Simulation summary

YLuAl₂O₆ (space group P-3m1, No. 164), biaxially strained by +0.8% in the (0001) plane / MACE-MPA-0+D3(BJ) (machine-learned potential) / energy relative to the unstrained cell: 0.959 meV/atom / mean in-plane stress, positive in tension: 1.659 GPa